DFT results

Formula  Symmetry  Case  Theory  Remark  Result
t-hafnium oxide  -  Cr at the Hf position (CrHf)  HSE06  this charge state isn't settled  nearest-neighbor Cr-O distance (charge state -1) 1.96 Å; off-centre displacement of the Cr atom at charge -1 0.35 Å; nearest-neighbor Cr-O distance (charge state -2) 2.07 Å; off-centre displacement of the Cr atom at charge -2 0.23 Å; nearest-neighbor Cr-O distance (charge state -4) 2.04 Å; off-centre displacement of the Cr atom at charge -4 0.30 Å
corundum (alumina)  -  Cr at the Al position (CrAl)  r²SCAN  -  nearest-neighbor Cr-O distance (charge state -2) 2.00 Å; off-centre displacement of the Cr atom at charge -2 0.51 Å
Cu2O  Pn-3m  interstitial Cr  r²SCAN  -  nearest-neighbor Cr-O distance (charge state 0) 1.96 Å
tetragonal lead titanate  -  Cr interstitial (Cr$_{i}$)  DD-RSH-CAM  -  nearest-neighbor Cr-O distance (charge state +6) 1.72 Å; nearest-neighbor Cr-O distance (charge state +3) 1.89 Å; nearest-neighbor Cr-O distance (charge state +2) 1.94 Å; nearest-neighbor Cr-O distance (charge state +1) 1.94 Å; nearest-neighbor Cr-O distance (charge state 0) 1.95 Å
anatase titanium dioxide  I4$_{1}$/amd, #141  Cr at the Ti position (CrTi)  r²SCAN  this charge state isn't settled  nearest-neighbor Cr-O distance (charge state +3) 1.64 Å; off-centre displacement of the Cr atom at charge +3 0.22 Å
β-gallium oxide  -  Cr interstitial (Cr$_{i}$)  r²SCAN  -  nearest-neighbor Cr-O distance (charge state +4) 1.80 Å; nearest-neighbor Cr-O distance (charge state +3) 1.90 Å; nearest-neighbor Cr-O distance (charge state +1) 1.89 Å; nearest-neighbor Cr-O distance (charge state 0) 1.95 Å
α-quartz SiO2  P3221  interstitial Cr  r²SCAN  -  nearest-neighbor Cr-O distance (charge state +3) 1.96 Å; nearest-neighbor Cr-O distance (charge state +2) 2.00 Å; nearest-neighbor Cr-O distance (charge state +1) 2.07 Å; nearest-neighbor Cr-O distance (charge state 0) 1.96 Å; nearest-neighbor Cr-O distance (charge state -2) 2.00 Å
tetragonal barium titanate  -  Cr at the Ti position (CrTi)  DD-RSH-CAM  the perfect host is probably unstable at 0 K  nearest-neighbor Cr-O distance (charge state +2) 1.61 Å; off-centre displacement of the Cr atom at charge +2 0.21 Å; nearest-neighbor Cr-O distance (charge state +1) 1.70 Å; off-centre displacement of the Cr atom at charge +1 0.19 Å; nearest-neighbor Cr-O distance (charge state 0) 1.72 Å; off-centre displacement of the Cr atom at charge 0 0.02 Å